* a-SiO₂ with 4.1 surface OH sites per nm², band of the rock of CH3 bonded to Si (the highest in wavenumber of 3 such; 2 modes per cell) at the reacting site after the step O-H* + SiMe3(NEt2) → O-SiMe2(NEt2)* + CH4, 1.5 nm² cell: PBEsol (remark: such values missed their lab check in r2SCAN+rVV10; one small patch, and a learned potential made the glass; the product may have lower forms) intensity-weighted mean harmonic frequency 804 cm-1
* pristine (0001) face of beta-Si₃N₄, gain peak (mostly the rock of CH3 bonded to N) in the infrared difference spectrum (after less before, reacting groups only, field normal to the surface, 20 cm-1 line width) of the step SiMe3(NMe2) → SiMe3* + NMe2*, 1.5 nm² cell: r²SCAN+rVV10 (remark: such values missed their lab check in r2SCAN+rVV10; the product may have lower forms) harmonic wavenumber 1313 cm-1
* Ru(0001) (clean), band of the Si-Cl stretch of Cl bonded to Si (mixed with the Ru-Si stretch of Si bonded to three Cl and Ru; one mode per cell) at the reacting site after the step SiCl4 → SiCl3* + Cl*, 1.0 nm² cell: rev-vdW-DF2 (remark: such values missed their lab check in r2SCAN+rVV10; the product may have lower forms) harmonic wavenumber 536 cm-1